Calculated properties

## hexagonal AgAl (P$\bar{6}$m2), (0001) in-plane biaxial strain of -1%
PBE+SOC results
average DOS within approximately ±0.2 eV of the Fermi level: 0.231 states/eV per atom
⟨v$_{F}$⟩: 9.983 10⁵ m/s

## tetragonal CdCuO$_{2}$ (P$\bar{4}$m2)
DFT (PBEsol) results
θ$_{D}$ from elastic constants: 303.6 K

## trigonal Hf$_{3}$SiNb$_{2}$N$_{6}$ (P$\bar{3}$m1)
DFT (PBEsol) results
unit-cell parameter a: 3.063 Å
length of lattice vector c: 15.55 Å
mass density: 10.95 g/cc
mean distance to the closest neighbouring atom: 2.139 Å
minimum first-shell distance around Si: 2.031 Å
longest Si–neighbour distance in the first coordination sphere: 2.031 Å

## tetragonal Nb$_{4}$NiP (P4/mcc)
DFT (PBE) results
magnetization M: 0.0 μB/atom

## trigonal Cd$_{3}$Zn$_{3}$SSe$_{5}$ (P3m1)
PET-OMAD-S (machine-learned potential) results
remark: without LO-TO splitting
highest optical phonon frequency at Γ: 310 cm^-1

## tetragonal Pb$_{2}$SeTe (P4mm), -1% [001] uniaxial strain
MACE-MPA-0 (machine-learned potential) results
min. optical phonon freq. at Γ (imag. as negative): -41.28 cm^-1

## WHfTe$_{4}$, two-dimensional structure, same cell size and shape as WMoTe$_{4}$
DFT (PBE) results
average DOS within approximately ±0.2 eV of the Fermi level: 0.674 states/eV per atom

## triclinic NaMnO$_{2}$ (P$\bar{1}$)
HSE06 hybrid DFT results
magnetization M: 0.0 μB/atom